First-principles data

compound, symmetry, functional, result
La3Ni2Zn2Si4, #71, DFT-r2SCAN, permittivity at 633 nm (ε1) 3.1; permittivity at 633 nm (ε2) 16
GdIn, Pmmm, DFT-r2SCAN, energy of formation -0.61 eV per atom